{"compound": "CaBeGe", "space_group": "P-6m2", "method": "r2SCAN meta-GGA", "net magnetic moment [μB/atom]": 0.00}
{"compound": "TaSn2", "space_group": "Fddd", "method": "DFT (PBE)", "net magnetic moment [μB/atom]": 0.00}